Simulation summary

4H-silicon carbide, Si-site vanadium neighboring Si-site Mg, 4H polytype, charge +1, spin 1, on the hexagonal site of Si and the quasi-cubic site of Si, about Cs symmetry, nucleus: Si with 4 C at 1.85 to 1.88 Å, 1.85 Å from the atom with the most spin, mean of 2 alike / r2SCAN on HSE06 geometries / spin density integrated over the atom's Voronoi cell 0.002 electrons
m-hafnium oxide, O-site S neighboring O-site N (S_{O}–N_{O}), charge 0, spin 1/2, on the O site with 4 Hf at a mean 2.20 Å and the O site with 3 Hf at a mean 2.08 Å, about C1 symmetry, nucleus: Hf with 6 O at 2.04 to 2.27 Å and 1 S at 2.43 Å, 4.15 Å from the atom with the most spin / r2SCAN on HSE06 geometries (remark: this charge is never the stable one) / spin density integrated over the atom's Voronoi cell 0.010 electrons